vacuum-separated Hf₀.₅Zr₀.₅O₂ (111) slab containing 5 cation planes and constructed from the non-centrosymmetric orthorhombic structure (space group Pca2_1), P_s along c, interleaved Hf and Zr atomic layers, each surface carrying 4 H₂O and the positive one donating 1 H⁺ to the negative one, counts per 45 Å² cell
functional: one-shot HSE06 on r²SCAN+rVV10 orbitals and geometries
remark: not checked against measurements; some molecules are loosely bound and turn easily; sensitive to the arrangement of H; the k-mesh can miss a band edge
electron affinity (from the bulk band edge, polarization's positive face): 1.22 eV